With LDA, we obtain for RbNaPb2Bi2 (P3m1) (on the lattice of RbNaPb2Sb2) a calculated band gap of 0.00 eV.
With HSE, we obtain for Mg4IrPtAl2 (P-6m2, No. 187) a calculated band gap of 0.00 eV.
With HSE, we obtain for tin dioxide (I4/m, No. 87) a calculated band gap of 3.61 eV. Measurements on SnO2 (tetragonal, P42/mnm) find a band gap of 3.54 eV (300 K).
Calculations on Sr2TaNbN2O4 (P4bm, No. 100) with MS1 yield a calculated band gap of 1.61 eV.